Task: estimate the WC result for cubic BaTiO3 (Pm-3m) (remark: doubtful).
Answer: reciprocal of the direction-averaged inverse hole effective mass 1.102 m_0

Q: What does rev-vdW-DF2+U give for Ti₃VO₈ (Cm, no. 8)?
A: The calculated band gap E_g is 1.73 eV.

Q: What does PBE give for BaSrTi₂O₆ (BST 50/50) (I4mm, no. 107) (strained +3% in shear between [001] and [100]) (remark: doubtful: the reference from which the result counts may be unsound)?
A: The energy difference ΔE with respect to the unstrained lattice is 1.790 meV/atom.

Q: What does PBEsol give for CuPt-ordered AlGaAs₂ (R3m, no. 160)?
A: The volume is 23.0 Å³/atom.

Q: What does PBE give for LaYAl2O6 (P4/mmm)?
A: The lowest optical phonon frequency at Γ (imaginary shown as negative) is -171.6 1/cm.

Q: What does RPBE give for Ni₄GeSi₃ (R3, no. 146) (biaxially strained by -0.5% in the (112̄0) plane)?
A: The average DOS within approximately ±0.2 eV of the Fermi level is 0.376 states/eV per atom, the energy difference ΔE with respect to the unstrained lattice is 0.491 meV/atom and the mean in-plane stress σ_∥ (positive = tensile) is -1.236 GPa.

Q: What does revTPSS give for WS3 (P4/ncc)?
A: The formation energy per atom is -0.21 eV atom⁻¹.

Q: What does MACE-MPA-0 (machine-learned potential) give for ScInO3 (P63/mmc)?
A: The volume is 13.4 Å³/atom.

Q: What does SevenNet-l3i5 (machine-learned potential) give for LaLuO₂S (P3m1, no. 156) (biaxially strained by +0.75% in the (0001) plane)?
A: The energy difference ΔE with respect to the unstrained lattice is 1.169 meV/atom and the mean in-plane stress σ_∥ (positive = tensile) is 1.141 GPa.

Q: What does GW (G0W0@PBE) give for YGaInN₃ (P3m1, no. 156)?
A: The calculated band gap E_g is 1.80 eV.

Q: What does r2SCAN give for hcp iridium?
A: The average DOS within approximately ±0.2 eV of the Fermi level is 1.092 states/eV per atom.

Q: What does SevenNet-0+D3(BJ) (machine-learned potential) give for MgS (magnesium monosulfide) (F4̄3m, no. 216) (+0.75% [111] uniaxial strain)?
A: The energy difference ΔE with respect to the unstrained lattice is 0.312 meV/atom and the axial stress under uniaxial loading (tensile positive) is 0.607 GPa.